Formula, System, Functional, Remark, Areal number density of film Hf to electrode Ti contacts [per nm²], Shortest Hf(film)–Ti(electrode) distance [angstrom], Average length of interfacial contacts between Hf atoms of the film and Ti atoms of the electrode [angstrom]
a shorted capacitor of polar (Pca21) Hf0.5Zr0.5O2 (001) on Ti-ended TiN(111) and under Ta-ended TaN(111), "8 cation planes thick, ordered alloy, rock-salt TiN and rock-salt TaN strained to fit the film, abrupt single-domain model, polarization counted from cubic fluorite, polarized toward the top interface, at the interface that the polarization points away from", r2SCAN+rVV10, not checked against measurements, 13.9, 2.96, 3.47